Compound  Space group  Case  Functional  Remark  Defect formation enthalpy ΔHf [eV]
SnGeSb4Te8  Pm  neutral Te-on-Sb antisite (site 2 of 4), 28-atom cell, from the pure elements  LDA  doubtful: it includes the strain energy of another functional's geometry  0.80
Ta2Ru5Co  P4/mmm  neutral Ru vacancy (next to 8 Ru and 4 Ta), 32-atom cell, from the pure elements  r²SCAN  -  2.52
NbWMn4  F-43m  neutral Nb-on-W antisite, 24-atom cell, from the pure elements  HSE06  doubtful: it includes the strain energy of another functional's geometry  -1.48
Mo2SSe3  #25  neutral vacant Mo site (site 4 of 4), 48-atom cell, from the pure elements  PET-OMat-S (machine-learned potential)  doubtful: it includes the strain energy of another functional's geometry  4.76
Hf2IrAl3  R-3m  neutral Ir vacancy, 24-atom cell, from the pure elements  OFR2  -  3.58
YSc2Pt9  #123  neutral vacant Pt site (site 3 of 4), 24-atom cell, from the pure elements  TM  doubtful: it includes the strain energy of another functional's geometry  2.68
Y6AsSb5  #12  neutral vacant Sb site (site 1 of 3), 36-atom cell, from the pure elements  HSE06  doubtful: it includes the strain energy of another functional's geometry  3.30
BaPtP2  #10  neutral vacant Ba site, 32-atom cell, from the pure elements  vdW-DF2  doubtful: it includes the strain energy of another functional's geometry  3.02
Ge3SSeTe  Cm  neutral Se vacancy, 24-atom cell, from the pure elements  r²SCAN  doubtful: it includes the strain energy of another functional's geometry  2.24
ZnGa2O4  #74  neutral Ga antisite on the Zn site, 28-atom cell, from the pure elements  r²SCAN  -  0.68
SrPb2Te3  #164  neutral Sr antisite on the Pb site, 24-atom cell, from the pure elements  PBEsol  -  -2.74
MgCd5STe5  P3m1  neutral S-on-Te antisite (site 2 of 5), 36-atom cell, from the pure elements  PBEsol  -  -0.41
LuCr4Al8  #139  neutral vacant Cr site, 26-atom cell, from the pure elements  BLYP  doubtful: it includes the strain energy of another functional's geometry  0.85
Ni6InSb  #187  neutral interstitial H, 24-atom cell, from the pure elements  HSE06  doubtful: it includes the strain energy of another functional's geometry  -0.54
ScNiAl  #157  neutral vacant Ni site (9-fold site), 27-atom cell, from the pure elements  rev-vdW-DF2  doubtful: it includes the strain energy of another functional's geometry  1.71
Hf2Zr5NbN8  #10  neutral Zr antisite on the Hf site, 32-atom cell, from the pure elements  r²SCAN  -  -0.11
AuInSb  #156  neutral vacant Au site, 27-atom cell, from the pure elements  LDA  doubtful: it includes the strain energy of another functional's geometry  0.40
HfFe4Al  F-43m  neutral Fe vacancy, 24-atom cell, from the pure elements  HSE06  doubtful: it includes the strain energy of another functional's geometry  0.93
PdNiIn2Bi  #156  neutral Ni self-interstitial, 30-atom cell, from the pure elements  AM05  doubtful: it includes the strain energy of another functional's geometry  0.38
SiSn  #5  neutral vacant Si site (site 1 of 3), 30-atom cell, Sn-rich  HSE06  doubtful: it includes the strain energy of another functional's geometry  2.78
Cu5Ge  #65  neutral Ge antisite on the Cu site (site 1 of 3), 36-atom cell, Ge-rich  PBEsol  doubtful  0.64
V12Al3Ge  #47  neutral vacant vanadium site (site 3 of 5), 32-atom cell, from the pure elements  r²SCAN  -  2.66
NbMn4In  #216  neutral vacant Nb site, 24-atom cell, from the pure elements  HSE06  doubtful: it includes the strain energy of another functional's geometry  2.58
Y2Co2Ga  #127  neutral vacant Co site, 30-atom cell, from the pure elements  HSE06  doubtful: it includes the strain energy of another functional's geometry  -0.20